Computed values

r2SCAN meta-GGA run on Ti3B2 (P4/mbm, #127) finished: density ρ = 4.64 g/cm^3, formation energy ΔEcp relative to the most competing phases = 77 meV per atom, cohesive energy Ec = 5.92 eV/atom, total density of states (TDOS) at EF = 0.52 per eV per atom
r2SCAN meta-GGA run on BaNdEuNbO6 (P-1) finished: density ρ = 6.78 g/cm^3, formation energy ΔEcp relative to the most competing phases = 39 meV per atom
GGA-PBEsol run on Zr5Sn2C3 (R-3m) finished: density ρ = 7.29 g/cm^3, formation energy ΔEcp relative to the most competing phases = -2 meV per atom, total density of states (TDOS) at EF = 0.29 per eV per atom
r2SCAN meta-GGA run on ZnSiAsP (Cc, #9), treated as non-magnetic finished: density ρ = 4.11 g/cm^3
HSEsol run on Ca7Ag16InTe16 (P-3m1) finished: density ρ = 6.50 g/cm^3, formation energy ΔEcp relative to the most competing phases = 18 meV per atom
r2SCAN+rVV10 run on BeP2 (C2/c, #15) finished: density ρ = 2.50 g/cm^3, formation energy ΔEcp relative to the most competing phases = -214 meV per atom, cohesive energy Ec = 4.07 eV/atom; vs measured: BeP2 (phase not stated): density = 2.49 g/cm³
r2SCAN meta-GGA run on C2N2 (Pbca, #61) finished: density ρ = 1.23 g/cm^3, formation energy ΔEcp relative to the most competing phases = 736 meV per atom, cohesive energy Ec = 5.47 eV/atom
r2SCANh run on Mg7GaV8O16 (P-1) finished: density ρ = 4.83 g/cm^3, formation energy ΔEcp relative to the most competing phases = 105 meV per atom